Computed values

formula  system  functional  remark  activation barrier (from the adsorbed state) [eV]  transition-state energy (relative to the separated reactants) [eV]  reverse barrier [eV]  overall barrier (largest rise from any state to a later one) [eV]
α-quartz SiO2(0001) with 9.7 geminal silanols per nm²  etch step (*O)2SiCl2 + Cl2(g) → (*O)SiCl3 + *OCl (Cl2 breaking the Si-O back bond), 1.44 nm² cell  HSE06-D3(BJ)//r2SCAN+rVV10 with a ωB97M-V cluster correction  r2SCAN+rVV10 missed its lab check on barriers; a lower path may exist  3.22  2.96  0.63  3.22